Simulation summary

Within ωB97X-D3(BJ), gaseous BCpMe2⁻ (doublet, anion of: (cyclopentadienyl)dimethylborane) is found to have a lowest Hirshfeld spin population on one methyl ligand of 0.02 and a highest Hirshfeld spin population on one methyl ligand of 0.03.